## CaSn2Te3, (001) slab, slab thickness ca. 13 Å, Miller indices {110} in the underlying cubic lattice, Se substitution at the outermost Te positions
DFT-PBEsol results
nearest-neighbor distance averaged over all atoms: 2.934 Å
thickness excluding van der Waals radii: 10.71 Å
nearest-neighbor distance between a substituted site and the rest of the film: 2.782 Å

## Sc4MoAl3 [I4/mmm]
DFT-PBEsol results
compression modulus: 93 GPa

## thiospinel Lu2FeS4, Se on the S site, 1 out of 16
DFT (r2SCAN) results
remark: doubtful: the cell isn't fully relaxed
electronic density of states near the Fermi level (within about 0.4 eV): 0.155 states/eV per atom
spin polarisation in the vicinity of the Fermi level: -99.42 %
net spin magnetization integrated over the cell: 16 μ_B
max. atomic spin moment m_s: 3.495 μ_B

## K2PdS2(010) [#36], d_slab = 5.7 Å
DFT-PBEsol results
surface formation energy: 0.3 J m⁻²

## NiAu3 [#123]
AM05 results
remark: doubtful: the average over energy may be far from the value at the Fermi level itself, and can even change the other way
electronic density of states near the Fermi level (within about 0.4 eV): 0.966 states/eV per atom

## WMo2S3Se3 [P3m1]
HSE06+D3(BJ) results
calculated largest E_g near the Fermi energy: 1.245 eV
calculated energy gap between occupied and unoccupied states: 1.245 eV

## SrAg2S2 [#164]
PET-MAD-S 1.6 (machine-learned potential) results
C44: 18.84 GPa
Hill-averaged Poisson ratio: 0.329
longitudinal wave velocity of the polycrystalline aggregate: 3.959 km s⁻¹
transverse elastic wave velocity in the polycrystal: 1.997 km s⁻¹
Debye temperature from elastic constants: 236.4 K

## MgBeSnPbAs4 [#82]
DFT-PBEsol results
atomic volume: 25 Å3/atom

## InGa5As3Sb3 [#1], Hg on the Ga site (site 4 of 5), 1 out of 20
r2SCAN+SOC results
remark: doubtful: it includes the strain energy of another functional's geometry
ΔE_sub: 1.0 eV

## VNiGa [#194], neutral antisite vanadium on the Ga sublattice, relative to the pure elements, supercell of 36 atoms
DFT (r2SCAN) results
remark: doubtful
E_form: -0.8 eV

## Na2CoSe2 [#72], neutral antisite Se on the Co sublattice, relative to the pure elements, supercell of 30 atoms
DFT (r2SCAN) results
remark: not the ground state; doubtful: it includes the strain energy of another functional's geometry
E_form: 0.3 eV

## Ba3Pd3Cu, (001) slab, thickness t ≈ 15 Å (ordered-cell indices), Pt substitution at the outermost Pd sites
optB88-vdW results
work function φ: 1.8 eV

## Fe2Co5Pd5 [#12]
hybrid DFT (HSE06) results
remark: doubtful: the cells may be in different spin or electronic states, so their differences needn't come from the stated change
net magnetic moment μ: 1.5 μ_B/atom

## Mn2VS4(001) [#12], d_slab = 10.4 Å
DFT-PBEsol results
net magnetic moment μ: 0.8 μ_B/atom

## Ir3Co4Pt(110) [#99], d_slab = 3.7 Å
hybrid DFT (HSE06) results
calculated bandgap energy: 0.0 eV

## CaMg2Zn9(100) [#12], d_slab = 4.2 Å
optB88-vdW results
remark: doubtful
electronic density of states near the Fermi level (within about 0.2 eV): 0.467 states/eV per atom

## CaLa2Ni4Ga2 [C2/m]
DFT (LDA) results
electronic density of states near the Fermi level (within about 0.2 eV): 0.649 states/eV per atom

## TiTa2Si6 [#21]
DFT (LDA) results
remark: doubtful: it includes the strain energy of another functional's geometry
heat of formation: -0.6 eV/atom

## ordered Mg0.5Hg0.5Se0.125S0.125Te0.75 [#8]
DFT-PBEsol results
atomic volume: 32 Å3/atom

## chalcopyrite CuBS2, Ru on the Cu site, 1 out of 10
vdW-DF-C09 results
net spin magnetization integrated over the cell: 1 μ_B
max. atomic spin moment m_s: 0.615 μ_B

## Rh2O3(II)-type Al2O3, Ge on the Al site, 1 out of 16
hybrid DFT (HSE06) results
calculated largest E_g near the Fermi energy: 3.710 eV
calculated energy gap between occupied and unoccupied states: 1.522 eV
net spin magnetization integrated over the cell: 1 μ_B
max. atomic spin moment m_s: 0.254 μ_B
experimental value: undoped Al2O3 (α, R-3c): band gap 8.8 eV (direct)

## BeP2(001) [#92], d_slab = 4.2 Å
HSEsol results
calculated bandgap energy: 2.1 eV

## Pt3Se4Te2, Bi on the Pt site (next to 3 Se and 3 Te) in a sheet, 1 out of 9
MS2 results
remark: doubtful
ionization potential (IP): 5.0 eV

## Mg3HfTi2N6 [#12], neutral native N interstitial, supercell size: 48 atoms
rVV10 results
net spin magnetization integrated over the cell: 1 μ_B
max. atomic spin moment m_s: 0.283 μ_B

## Ag5Cu4(10-10) [#157], d_slab = 4.1 Å
DFT (LDA) results
remark: doubtful
electronic density of states near the Fermi level (within about 0.2 eV): 0.388 states/eV per atom

## Zr2TiVN4(11-20) [#160], d_slab = 7.7 Å
DFT (r2SCAN) results
calculated bandgap energy: 0.0 eV

## La3FeAl3Si2(10-10) [#189], d_slab = 18.3 Å
DFT (LDA) results
electronic density of states near the Fermi level (within about 0.2 eV): 0.504 states/eV per atom

## Mg4TiIn [#38]
DFT-PBEsol results
heat of formation: 0.1 eV/atom

## SrNiAl2 [#166]
MACE-MPA-0 (machine-learned potential) results
heat of formation: -0.4 eV/atom

## In5Al [#69], neutral antisite Al on the In sublattice (10-fold site), supercell size: 24 atoms, chemical potential limit: In-rich
hybrid DFT (HSE06) results
remark: doubtful: it includes the strain energy of another functional's geometry
E_form: -0.3 eV

## ScPt3Al2(10-10) [#194], d_slab = 11.1 Å
DFT (LDA) results
work function φ: 4.4 eV

## ZrSnPt3Se10 [P3m1], Br substituting for Se (site 7 of 10), 1 in 30
PET-MAD-S 1.6 (machine-learned potential) results
remark: doubtful: it includes the strain energy of another functional's geometry
ΔE_sub: 0.4 eV